Within HSE, Zn on Ga's site next to a vacancy of As in zinc-blende GaAs (F-43m) (net spin 0 μB at charge +2 and 1 μB at charge +1) (remark: one charge is never the lowest (negative U); such values missed their lab check) is found to have a 0 K emission peak width (FWHM) for capture of a CBM electron by the +2 charge state of 0.11 eV.
One Ar atom in a-GeSe (closest guest–host pair Ar···Se at 3.08 Å, in one cell's bottleneck centred 2.47 Å from the nearest atom of the glass without the guest) was studied in r2SCAN+rVV10 (remark: not checked against measurements; a learned potential made the glass; bonds of the glass change; what the saddle joins is unconfirmed; the barrier is only a lower bound for its path; a lower path may be missing), where its gas permeation barrier, taken as the maximum insertion energy along the easiest path through the glass with respect to the free gas equals 1.82 eV, its migration barrier from the lowest-energy site to the highest saddle point on the most favorable path through the glass equals 1.53 eV and its ΔZPE (permeation barrier) equals 0.02 eV.
Within optB86b-vdW on r2SCAN geometries, interstitial Fe in Mo2C (Pbcn) (remark: not checked against measurements) is found to have a dissolution energy of Fe, referenced to bulk Fe of 3.52 eV.
Mg- and W-codoped o-HfO₂ (Pca2₁), Mg at 3.12% and W at 3.12% of the cation sublattice (no applied stress, one SQS realization with cell contents Hf₃₀MgWO₆₄) was studied in LDA, where its mean static dielectric constant at fixed strain equals 21.7, its static k value along the long a-axis at fixed strain equals 19.6, its static dielectric constant along b at fixed strain equals 23.8 and its clamped static relative permittivity along the polar axis c equals 21.7.
Within rev-vdW-DF2, the band of the rock of CH3 bonded to Si (mixed with the antisymmetric Si-C stretch of CH3 bonded to Si; the 3rd highest in wavenumber of 3 such; one mode per cell) at the reacting site after the step O-H* + SiMe3(OEt) → O-SiMe2(OEt)* + CH4 on alpha-cristobalite SiO₂ (101) surface carrying 4.9 × 10¹⁴ single silanols/cm² (computational cell 1.6 nm² in area) (remark: such values missed their lab check in r2SCAN+rVV10; the product may have lower forms) is found to have a harm. freq. of 677 cm^-1.
Within RPBE//rev-vdW-DF2, HCOOH(ads) → COOH(ads) + H(ads) on Ir(111) at a PF₃ precoverage of 2.9 nm⁻² (slab area 1.03 × 10⁻¹⁴ cm² per cell) is found to have an activation energy from the adsorbed reactant of 0.74 eV, an activation energy of the reverse reaction from the separately adsorbed products of 1.38 eV and a change in transition-state energy from the clean surface, with both energies relative to the gas of 0.01 eV.
The band of the rock of NH2 bonded to Si (3 modes per cell) at the reacting site after the step N-H* + MoO2Cl2 → N-MoO2Cl* + HCl on Si(100)-(2×1) with 0.5 ML NH₂ and 0.5 ML H (one of each on every dimer, NH₂ all on one side of the row) (computational cell 1.2 nm² in area) was studied in r2SCAN+rVV10 (remark: not checked against measurements; the product may have lower forms), where its IR intensity per cell with the field normal to the surface equals 6.9 km/mol.
P impurity at the coincidence interface of (110)-oriented Mo and (0001)-oriented Ti (energetically preferred interstitial position, 1.05 nm² per solute atom, surface-cell ratio 15:14, rotation angle 0.4°, 1.4% and -0.6% strain applied to Ti) was studied in r²SCAN (remark: not checked against measurements; an idealized interface, with no sites tried inside the Ti; the partner has distorted), where its impurity segregation energy with respect to the substitutional position in bulk Mo (negative = attractive) equals -2.78 eV.
Within harmonic transition-state theory on optB88-vdW//rev-vdW-DF2, the reaction Ru(C2H5)Cp(CO)2* → Ru(C2H4)Cp(CO)2* + H* on Ru(10-15) (remark: the same calculation in rev-vdW-DF2 missed its lab check on barriers; an adsorbate's ring lies on the surface, and has nearly left its metal) is found to have a log₁₀(k_−1/s⁻¹), reverse step, per site with θ = 1 for each reacting adsorbate, T = 300 °C of -10.3.
Within HSE, interstitial H near the interface of orthorhombic Hf0.5Zr0.5O2(100) on amorphous Al2O3 (0.9 Å into the orthorhombic Hf0.5Zr0.5O2 from interface 2, bonded to 1 O at charge +1, bonded to 1 Al + 1 Hf + 1 Zr at charge -1) (remark: one site in one model; a metastable level; the H stays a proton, with its electrons on the stack's own atoms; this method missed its lab check; includes rebonding) is found to have an optical (-1 → 0) transition level above the o-Hf₀.₅Zr₀.₅O₂ VBM of 0.36 eV, a structural relaxation energy after vertical charging, q = -1 to q = 0 of 2.12 eV and a ΔQ (0/-1) of 12.6 amu^½ Å.
Within r²SCAN, Li on Ti's site in Ti2AlC (P63/mmc) (remark: not checked against measurements; a structure wasn't relaxed in its final electronic state) is found to have a dissolution energy of Li with elemental bulk Li and Ti as reference states of 3.00 eV.
Within r2SCAN+rVV10 + transition-state theory with a kT/h prefactor, an N dangling bond (backed by two Al and one Ga) near the interface of SiO₂ on the polar faces of Al₀.₂₅Ga₀.₇₅N (0.8 Å into the Al0.25Ga0.75N from interface 2, the N face, (000-1), of Al0.25Ga0.75N against SiO2, total charge 0, reaction: N-H + H′2 → N-H′ + HH′) (remark: one path at one site in one model; not checked against measurements) is found to have a log10 of the forward rate constant (s⁻¹) from the ZPE-corrected barrier at 125 °C of -5.3, a log10 of the forward rate constant (s⁻¹) from the ZPE-corrected barrier at 400 °C of 2.4, a log10 of the ZPE-corrected reverse rate constant in s⁻¹ at 125 °C of -5.3 and a log10 of the ZPE-corrected reverse rate constant in s⁻¹ at 400 °C of 2.4.